Simulation summary

hydroxylated monoclinic HfO2(-111), with 2.3 terminal OH and 2.3 bridging OH per nm², reaction O-H* + Ru(EtCp)2 → O-Ru(EtCp)* + EtCpH (Ru(EtCp)2 = bis(ethylcyclopentadienyl)ruthenium) at a full inhibitor layer of (dimethylamino)trimethylsilane (bound by SiMe3(NMe2) + H* → SiC3H9* + C2H7N; 3.1 per nm²), less one molecule per cell,, 1.31 nm² cell by HSE06-D3(BJ)//r²SCAN+rVV10 (remark: not checked against measurements; the reference layer relaxed to a lower form) => transition-state energy (relative to the separated reactants) 1.75 eV, activation barrier (from the adsorbed state) 2.55 eV, shift of the transition-state energy by the inhibitor (inhibited less uninhibited surface, each at its best site) 0.78 eV, reaction energy (from the separated reactants to the adsorbed products) 1.74 eV, reaction energy (from the separated reactants to the separated products) 2.05 eV